First-principles data

We ran r2SCAN+DMFT at 600 K on yttrium ruthenate pyrochlore (double counting: following, kelvin: 600) and found that its smaller of the magnetic-ion shares of the valence and conduction band edge states in DMFT, taken as 0 when no gap exists or a wide band sets it is 0.00 %.

We ran r2SCAN+DMFT at 600 K with U = 8 eV on Ca₂V₃O₈ (C2/m) (u: 8.0, double counting: following, kelvin: 600) and found that its smaller of the magnetic-ion shares of the valence and conduction band edge states in DMFT, taken as 0 when no gap exists or a wide band sets it is 84 %.

When Li₃Ni₄Ge₂ (P3̄m1) (double counting: fixed, kelvin: 600) is calculated with r2SCAN+DMFT at 600 K with a fixed double counting, the smaller of the magnetic-ion shares of the valence and conduction band edge states in DMFT, taken as 0 when no gap exists or a wide band sets it is 0.00 %.

When Heusler Fe₂VSi (double counting: fixed, kelvin: 600) is calculated with r2SCAN+DMFT at 600 K with a fixed double counting, the smaller of the magnetic-ion shares of the valence and conduction band edge states in DMFT, taken as 0 when no gap exists or a wide band sets it is 0.00 %.

When Fe6GaB2 (Immm) (double counting: fixed, kelvin: 600) is calculated with r2SCAN+DMFT at 600 K with a fixed double counting, the smaller of the magnetic-ion shares of the valence and conduction band edge states in DMFT, taken as 0 when no gap exists or a wide band sets it is 0.00 %.

We ran r2SCAN+DMFT at 600 K with a fixed double counting on MnFeSi₂ (P2₁) (double counting: fixed, kelvin: 600) and found that its smaller of the magnetic-ion shares of the valence and conduction band edge states in DMFT, taken as 0 when no gap exists or a wide band sets it is 0.00 %.

We ran r2SCAN+DMFT at 600 K on Ca₄CoO₆ (R3̄c) (double counting: following, kelvin: 600) and found that its smaller of the magnetic-ion shares of the valence and conduction band edge states in DMFT, taken as 0 when no gap exists or a wide band sets it is 73 %.

When Mn5GeB2 (I4/mcm) (double counting: fixed, kelvin: 600) is calculated with r2SCAN+DMFT at 600 K with a fixed double counting, the smaller of the magnetic-ion shares of the valence and conduction band edge states in DMFT, taken as 0 when no gap exists or a wide band sets it is 0.00 %.

We ran r2SCAN+DMFT at 600 K on GdNi₇O₁₂ (Im3̄) (double counting: following, kelvin: 600) and found that its smaller of the magnetic-ion shares of the valence and conduction band edge states in DMFT, taken as 0 when no gap exists or a wide band sets it is 0.00 %.

We ran r2SCAN+DMFT at 600 K with a fixed double counting on Ni8Al (I4/mmm) (double counting: fixed, kelvin: 600) and found that its smaller of the magnetic-ion shares of the valence and conduction band edge states in DMFT, taken as 0 when no gap exists or a wide band sets it is 0.00 %.

We ran r2SCAN+DMFT at 600 K with J = 0.95 eV and a fixed double counting on V₂MnSi₆ (C222) (j: 0.95, double counting: fixed, kelvin: 600) and found that its smaller of the magnetic-ion shares of the valence and conduction band edge states in DMFT, taken as 0 when no gap exists or a wide band sets it is 0.00 %.

When iron distannide (I4/mcm) (double counting: fixed, kelvin: 600) is calculated with r2SCAN+DMFT at 600 K with a fixed double counting, the smaller of the magnetic-ion shares of the valence and conduction band edge states in DMFT, taken as 0 when no gap exists or a wide band sets it is 0.00 %.